DFT results

Q: What does r2SCAN give for cubic SrTiO3 (Pm-3m) with Mo on 6.25% of the Ti sites (1.0×10²¹ cm⁻³) (periodic array of neutral dopants, at the undoped r2SCAN lattice, site symmetry m-3m) (remark: not checked against measurements; another form is close in energy, and other methods may prefer it)?
A: The computed ΔEg from dopant-induced strain only is -0.009 eV.

Q: What does r2SCAN give for GaSb (F-43m) with N replacing 3.12% of the Sb atoms (5.5×10²⁰ cm⁻³) (periodic array of neutral dopants, at the undoped r2SCAN+rVV10 lattice) (remark: not checked against measurements)?
A: The computed ΔEg from dopant-induced strain only is 0.182 eV.

Task: estimate the r2SCAN result for Fd-3m Ge_(1−x)Ti_x with x = 0.781% (3.4×10²⁰ substitutional Ti atoms per cm³) (periodic array of neutral dopants, at the undoped r2SCAN lattice) (remark: not checked against measurements).
Answer: computed ΔEg from dopant-induced strain only -0.008 eV

Task: estimate the r2SCAN result for Fd-3m Si_(1−x)Pb_x with x = 0.781% (3.9×10²⁰ substitutional Pb atoms per cm³) (periodic array of neutral dopants, at the undoped r2SCAN lattice) (remark: not checked against measurements).
Answer: computed ΔEg from dopant-induced strain only 0.010 eV

Q: What does r2SCAN give for As-doped diamond (Fd-3m) with [As] = 2.8×10²¹ cm⁻³ (1.56 at.% on C sites) (periodic array of neutral dopants, at the undoped r2SCAN lattice) (remark: not checked against measurements)?
A: The computed ΔEg from dopant-induced strain only is -0.077 eV.